First-principles data

initially clean bixbyite In2O3(111) with 1.7 O atoms per nm² each replaced by 2 Br, surface unit cell of 1.78 nm² by r²SCAN+rVV10 (remark: from a provisional projection) -> initial-state average ICOHP of the back bonds to O left unbroken, for surface In that gains 1 added Br neighbors -3.48 eV, mean ICOHP of the intact In–O back bonds after modification, for surface In bonded to 1 added Br -3.51 eV
HCl-adsorbed a-Al2O3 (7.2 HCl/nm², initially bare surface), surface unit cell of 1.11 nm² by r²SCAN+rVV10 (remark: a rebuilt layer, which a real surface needn't reach; from a provisional projection; one patch of a glass that a learned potential made) -> avg. ICOHP(Al–O) before modification (intact back bonds, lifted surface Al bound to 3 added Cl) -7.82 eV, mean ICOHP of unbroken Al–O backbonds after surface modification (lifted surface Al bound to 3 added Cl) -5.14 eV